DFT results

According to ωB97X-D3(BJ), the transition state of the gas-phase ligand exchange Mo(CH2CHCH2)4 + SiH3N(CH3)2 → Mo(CH2CHCH2)3(N(CH3)2) + SiH3CH2CHCH2 (singlet path) has a length of the breaking Mo–C bond of 2.61 Å, a Mayer bond order of the breaking Mo–C bond of 0.36, a length of the breaking Si–N bond of 1.86 Å, a Mayer bond order of the breaking Si–N bond of 0.72, a bond-forming Mo···N distance of 2.31 Å and a Mayer bond order (MBO) of the Mo–N bond being formed of 0.38.